{"formula": "an isolated pair of neutral F and Tc atoms", "case": "lowest electronic state found, relative to the separate atoms", "xc": "scalar-relativistic MP2", "remark": "not checked against measurements", "interaction energy (0.7 Å apart) [eV]": 231.2, "interaction energy (0.8 Å apart) [eV]": 130.0, "interaction energy (0.9 Å apart) [eV]": 75.35, "interaction energy (1 Å apart) [eV]": 44.24, "interaction energy (1.1 Å apart) [eV]": 25.51, "interaction energy (1.2 Å apart) [eV]": 13.91}
{"formula": "isolated neutral Au–Pb diatomic system", "case": "lowest state found, referenced to the free atoms", "xc": "scalar-relativistic ωB97M-V", "remark": "not checked against measurements; lacks spin-orbit coupling, which matters here", "interaction energy (2 Å apart) [eV]": 2.498, "interaction energy (2.2 Å apart) [eV]": -0.801, "interaction energy (2.4 Å apart) [eV]": -2.015}
{"formula": "isolated neutral Nb–Pd diatomic system", "case": "lowest state found, referenced to the free atoms", "xc": "scalar-relativistic r²SCAN", "remark": "not checked against measurements", "interaction energy (2.2 Å apart) [eV]": -2.630}
{"formula": "isolated neutral Ge–Sb diatomic system", "case": "lowest state found, referenced to the free atoms", "xc": "scalar-relativistic Hartree-Fock", "remark": "not checked against measurements", "interaction energy (2.2 Å apart) [eV]": 0.095}
{"formula": "isolated neutral Li–Nb diatomic system", "case": "lowest state found, referenced to the free atoms", "xc": "scalar-relativistic Hartree-Fock", "remark": "not checked against measurements", "interaction energy (0.35 Å apart) [eV]": 785.9, "interaction energy (0.4 Å apart) [eV]": 564.1, "interaction energy (0.45 Å apart) [eV]": 411.0, "interaction energy (0.5 Å apart) [eV]": 304.8, "interaction energy (0.6 Å apart) [eV]": 177.0, "interaction energy (0.7 Å apart) [eV]": 109.8}
{"formula": "an isolated pair of neutral Mn and Co atoms", "case": "lowest electronic state found, relative to the separate atoms", "xc": "scalar-relativistic MP2", "remark": "not checked against measurements; less sure, as one determinant describes the pair poorly", "interaction energy (1.8 Å apart) [eV]": 1.996}
{"formula": "isolated neutral O–Nb diatomic system", "case": "lowest state found, referenced to the free atoms", "xc": "scalar-relativistic Hartree-Fock", "remark": "not checked against measurements", "interaction energy (0.15 Å apart) [eV]": 10774.1, "interaction energy (0.2 Å apart) [eV]": 6345.3, "interaction energy (0.25 Å apart) [eV]": 4010.9, "interaction energy (0.3 Å apart) [eV]": 2629.2, "interaction energy (0.35 Å apart) [eV]": 1787.2, "interaction energy (0.4 Å apart) [eV]": 1258.8}
{"formula": "isolated neutral B–V diatomic system", "case": "lowest state found, referenced to the free atoms", "xc": "scalar-relativistic PBE0", "remark": "not checked against measurements", "interaction energy (0.1 Å apart) [eV]": 8466.8, "interaction energy (0.125 Å apart) [eV]": 5946.1, "interaction energy (0.15 Å apart) [eV]": 4386.4, "interaction energy (0.2 Å apart) [eV]": 2587.6, "interaction energy (0.25 Å apart) [eV]": 1622.1, "interaction energy (0.3 Å apart) [eV]": 1066.3}
{"formula": "isolated neutral Ca–Ta diatomic system", "case": "lowest state found, referenced to the free atoms", "xc": "scalar-relativistic LDA", "remark": "not checked against measurements", "interaction energy (0.3 Å apart) [eV]": 8317.6, "interaction energy (0.35 Å apart) [eV]": 5544.2, "interaction energy (0.4 Å apart) [eV]": 3802.7, "interaction energy (0.45 Å apart) [eV]": 2654.8, "interaction energy (0.5 Å apart) [eV]": 1897.0, "interaction energy (0.6 Å apart) [eV]": 1039.8}
{"formula": "an isolated pair of neutral K and Zn atoms", "case": "lowest electronic state found, relative to the separate atoms", "xc": "scalar-relativistic MP2", "remark": "not checked against measurements", "interaction energy (0.2 Å apart) [eV]": 10646.8, "interaction energy (0.25 Å apart) [eV]": 6534.0, "interaction energy (0.3 Å apart) [eV]": 4203.7, "interaction energy (0.35 Å apart) [eV]": 2844.8, "interaction energy (0.4 Å apart) [eV]": 2018.0, "interaction energy (0.45 Å apart) [eV]": 1482.5}
{"formula": "an isolated pair of neutral He and Ir atoms", "case": "lowest electronic state found, relative to the separate atoms", "xc": "scalar-relativistic LDA", "remark": "not checked against measurements", "interaction energy (0.35 Å apart) [eV]": 693.0, "interaction energy (0.4 Å apart) [eV]": 487.9, "interaction energy (0.45 Å apart) [eV]": 349.4, "interaction energy (0.5 Å apart) [eV]": 254.0}
{"formula": "isolated neutral Rb–Cd diatomic system", "case": "lowest state found, referenced to the free atoms", "xc": "scalar-relativistic ωB97M-V", "remark": "not checked against measurements", "interaction energy (2.2 Å apart) [eV]": 3.769, "interaction energy (2.4 Å apart) [eV]": 2.299, "interaction energy (2.6 Å apart) [eV]": 1.358, "interaction energy (2.8 Å apart) [eV]": 0.761, "interaction energy (3 Å apart) [eV]": 0.393, "interaction energy (3.25 Å apart) [eV]": 0.134}
{"formula": "an isolated pair of neutral Ne and Co atoms", "case": "lowest electronic state found, relative to the separate atoms", "xc": "scalar-relativistic r²SCAN", "remark": "not checked against measurements; r2SCAN's free Co atom has a configuration that isn't the lowest in CCSD(T)", "interaction energy (2.2 Å apart) [eV]": 0.186, "interaction energy (2.4 Å apart) [eV]": 0.089, "interaction energy (2.6 Å apart) [eV]": 0.041}
{"formula": "isolated neutral Li–Hg diatomic system", "case": "lowest state found, referenced to the free atoms", "xc": "scalar-relativistic CCSD(T)", "remark": "not checked against measurements", "interaction energy (2.2 Å apart) [eV]": 0.506, "interaction energy (2.4 Å apart) [eV]": 0.176, "interaction energy (2.6 Å apart) [eV]": 0.019}
{"formula": "isolated neutral O–Fe diatomic system", "case": "lowest state found, referenced to the free atoms", "xc": "scalar-relativistic MP2", "remark": "not checked against measurements", "interaction energy (0.4 Å apart) [eV]": 848.1, "interaction energy (0.45 Å apart) [eV]": 598.6, "interaction energy (0.5 Å apart) [eV]": 418.5, "interaction energy (0.6 Å apart) [eV]": 210.5, "interaction energy (0.7 Å apart) [eV]": 111.0, "interaction energy (0.8 Å apart) [eV]": 60.97}
{"formula": "an isolated pair of neutral Na and Cr atoms", "case": "lowest electronic state found, relative to the separate atoms", "xc": "scalar-relativistic MP2", "remark": "not checked against measurements", "interaction energy (0.15 Å apart) [eV]": 9248.8, "interaction energy (0.2 Å apart) [eV]": 5271.5, "interaction energy (0.25 Å apart) [eV]": 3300.0, "interaction energy (0.3 Å apart) [eV]": 2230.9, "interaction energy (0.35 Å apart) [eV]": 1570.7, "interaction energy (0.4 Å apart) [eV]": 1090.0}